Calculated properties

With PBEsol, we obtain for ScInN2 [P3m1] (-3% biaxial strain in the (0001) plane) a lattice constant a of 3.430 Å, a cell parameter along the c axis of 5.656 Å, a density of 5.412 g cm⁻³, a nearest-neighbor distance averaged over all atoms of 2.092 Å, a distance from nitrogen to the closest atom in its first coordination shell of 2.076 Å and a first-shell N bond distance (max.) of 2.165 Å. Calculations on monoclinic CdMg2O3 [C2/m, No. 12] with PBEsol yield a lattice constant a of 13.59 Å, a lattice constant b of 3.096 Å, a cell parameter along the c axis of 6.262 Å, a density of 5.425 g cm⁻³, a nearest-neighbor distance averaged over all atoms of 2.128 Å and a conventional unit-cell parameter β of 103.8 degrees. Calculations on trigonal ordered GaP0.5As0.5 [P3m1, No. 156] with PBEsol yield a lattice constant a of 3.909 Å, a cell parameter along the c axis of 6.447 Å, a density of 4.776 g cm⁻³, a nearest-neighbor distance averaged over all atoms of 2.382 Å, a distance from gallium to the closest atom in its first coordination shell of 2.364 Å and a first-shell Ga bond distance (max.) of 2.455 Å. With PBEsol, we obtain for 2H-CSi (-2.25% [11-20] uniaxial strain) a lattice constant a of 3.071 Å, a cell parameter along the c axis of 5.060 Å, a density of 3.267 g cm⁻³, a nearest-neighbor distance averaged over all atoms of 1.868 Å, a distance from carbon to the closest atom in its first coordination shell of 1.868 Å and a first-shell C bond distance (max.) of 1.895 Å. In experiments on unstrained CSi (2H wurtzite, P63mc), the density is 3.2 g/cm³ (single crystal, X-ray density, X-ray diffraction). In experiments on unstrained CSi (α, wurtzite, P63mc), a = 3.081, c = 5.039 Å. With r2SCAN+D3(BJ), we obtain for trigonal Ga2In2Se3Te [P3m1, No. 156] a lattice constant a of 3.964 Å, a cell parameter along the c axis of 33.44 Å, a density of 5.354 g cm⁻³, a nearest-neighbor distance averaged over all atoms of 2.584 Å, a distance from gallium to the closest atom in its first coordination shell of 2.439 Å and a first-shell Ga bond distance (max.) of 2.636 Å. Calculations on orthorhombic ordered Zr0.5Ti0.5O2 [Pmn21, No. 31] (-1.5% (001) biaxial strain) with PBE yield a lattice constant a of 3.094 Å, a lattice constant b of 9.397 Å, a cell parameter along the c axis of 4.843 Å, a density of 4.790 g cm⁻³, a nearest-neighbor distance averaged over all atoms of 2.002 Å and a distance from titanium to the closest atom in its first coordination shell of 1.945 Å. Experiment gives unstrained Zr0.5Ti0.5O2 (orthorhombic, Pbcn) a density of 5.15 g/cm³ (theoretical density from unit cell). Calculations on Ti3C2Ge [P63/mmc] (at 3 GPa) with r2SCAN yield a lattice constant a of 3.074 Å, a cell parameter along the c axis of 17.72 Å, a density of 5.503 g cm⁻³, a nearest-neighbor distance averaged over all atoms of 2.205 Å, a distance from germanium to the closest atom in its first coordination shell of 2.727 Å and a first-shell Ge bond distance (max.) of 3.074 Å. Experiment gives Ti3C2Ge (312 MAX phase, P63/mmc) at ambient pressure a density of 5.6 g/cm³. Experiment gives Ti3C2Ge (P63/mmc) at ambient pressure a = 3.07, c = 17.76 Å. Calculations on monoclinic AgCr2CuSe4 [Cm, No. 8] (+2% (001) biaxial strain) with LDA yield a lattice constant a of 13.38 Å, a lattice constant b of 3.721 Å, a cell parameter along the c axis of 6.223 Å, a density of 6.446 g cm⁻³, a nearest-neighbor distance averaged over all atoms of 2.433 Å and a distance from selenium to the closest atom in its first coordination shell of 2.380 Å. Calculations on monoclinic AgAl3 [C2/m, No. 12] (-0.8% (001) biaxial strain) with PBEsol yield a lattice constant a of 18.37 Å, a lattice constant b of 2.898 Å, a cell parameter along the c axis of 4.881 Å, a density of 4.855 g cm⁻³, a nearest-neighbor distance averaged over all atoms of 2.755 Å and a distance from aluminum to the closest atom in its first coordination shell of 2.746 Å. Calculations on monoclinic PPdTe [Cm, No. 8] (-1% [100] uniaxial strain) with LDA yield a lattice constant a of 6.838 Å, a lattice constant b of 3.646 Å, a cell parameter along the c axis of 4.622 Å, a density of 7.653 g cm⁻³, a nearest-neighbor distance averaged over all atoms of 2.458 Å and a distance from tellurium to the closest atom in its first coordination shell of 2.627 Å. With PBE, we obtain for pyrite-type PdSe2 a lattice constant a of 6.268 Å, a density of 7.129 g cm⁻³, a nearest-neighbor distance averaged over all atoms of 2.500 Å, a distance from palladium to the closest atom in its first coordination shell of 2.626 Å and a first-shell Pd bond distance (max.) of 2.626 Å. When PdSe2 (distorted pyrite-type orthorhombic, Pbca) is measured, the density is 6.77 g/cm³. With PBE+U, we obtain for tetragonal F6Hg2Mn [P42/mnm, No. 136] a lattice constant a of 5.205 Å and a cell parameter along the c axis of 10.78 Å. With PBEsol, we obtain for monoclinic As3GaIn2 [Cm, No. 8] a lattice constant a of 21.83 Å, a lattice constant b of 4.203 Å, a cell parameter along the c axis of 7.295 Å, a density of 5.512 g cm⁻³, a nearest-neighbor distance averaged over all atoms of 2.532 Å and a conventional unit-cell parameter β of 109.4 degrees. Calculations on chalcopyrite MgN2Si (at p = 2.5 GPa) with PBE yield a lattice constant a of 4.608 Å, a cell parameter along the c axis of 8.019 Å, a density of 3.137 g cm⁻³, a nearest-neighbor distance averaged over all atoms of 1.841 Å, a distance from silicon to the closest atom in its first coordination shell of 1.757 Å and a first-shell Si bond distance (max.) of 1.757 Å. Measurements on MgN2Si (Pna21) at ambient pressure find a density of 3140 kg/m³ (ceramic, 300 K). With PBEsol, we obtain for cubic O3RuSr a lattice constant a of 3.908 Å, a density of 6.583 g cm⁻³ and a nearest-neighbor distance averaged over all atoms of 2.116 Å. When O3RuSr (orthorhombic perovskite, Pnma) is measured, the density is 6.518 g/cm³. Calculations on GeSi3 [P3m1] with PBE yield a lattice constant a of 3.903 Å, a cell parameter along the c axis of 6.446 Å, a density of 3.063 g cm⁻³, a nearest-neighbor distance averaged over all atoms of 2.389 Å, a distance from silicon to the closest atom in its first coordination shell of 2.382 Å and a first-shell Si bond distance (max.) of 2.442 Å. With PBEsol, we obtain for hexagonal C2HgPbTi4 [P-6m2, No. 187] (-0.5% (11-20) biaxial strain) a lattice constant a of 3.126 Å, a cell parameter along the c axis of 13.81 Å, a density of 8.822 g cm⁻³, a nearest-neighbor distance averaged over all atoms of 2.325 Å, a distance from lead to the closest atom in its first coordination shell of 2.989 Å and a first-shell Pb bond distance (max.) of 3.144 Å. With r2SCAN, we obtain for tetragonal InMg2O2Sb [I4/mmm, No. 139] (at p = 4 GPa) a lattice constant a of 3.982 Å, a cell parameter along the c axis of 11.85 Å, a density of 5.607 g cm⁻³, a nearest-neighbor distance averaged over all atoms of 2.248 Å and an average In-site bond length (2 nearest neighbors) of 2.487 Å. Calculations on orthorhombic Ge2NbTi [Cmmm, No. 65] (at p = 2.5 GPa) with r2SCAN yield a lattice constant a of 3.631 Å, a lattice constant b of 4.699 Å, a cell parameter along the c axis of 7.556 Å, a density of 7.369 g cm⁻³, a nearest-neighbor distance averaged over all atoms of 2.601 Å and a distance from titanium to the closest atom in its first coordination shell of 2.582 Å. With PBE, we obtain for orthorhombic C3Ge2Si5 [Imm2, No. 44] (+1% [001] uniaxial strain) a lattice constant a of 3.162 Å, a lattice constant b of 18.30 Å, a cell parameter along the c axis of 4.743 Å, a density of 3.893 g cm⁻³, a nearest-neighbor distance averaged over all atoms of 2.017 Å and a distance from carbon to the closest atom in its first coordination shell of 1.921 Å. With r2SCAN, we obtain for Hf2N2O [P2/c] a lattice constant a of 5.778 Å, a lattice constant b of 5.457 Å, a cell parameter along the c axis of 7.875 Å, a density of 10.76 g cm⁻³, a nearest-neighbor distance averaged over all atoms of 2.078 Å and a conventional unit-cell parameter β of 94.70 degrees. With PBE+U, we obtain for SrEuP2 [P-62m] a lattice constant a of 8.017 Å and a cell parameter along the c axis of 6.040 Å. With PBE, we obtain for CdZn3Se4 [Cm] (at 12 GPa) a lattice constant a of 14.57 Å, a lattice constant b of 3.890 Å, a cell parameter along the c axis of 6.758 Å, a density of 6.063 g cm⁻³, a nearest-neighbor distance averaged over all atoms of 2.382 Å and an average Se-site bond length (4 nearest neighbors) of 2.410 Å. With PBE, we obtain for NiGaZn2 [P4/mmm] (+0.5% biaxial strain in the (001) plane) a lattice constant a of 2.754 Å, a cell parameter along the c axis of 7.648 Å, a density of 7.418 g cm⁻³, a nearest-neighbor distance averaged over all atoms of 2.585 Å, a distance from nickel to the closest atom in its first coordination shell of 2.529 Å and a first-shell Ni bond distance (max.) of 2.754 Å.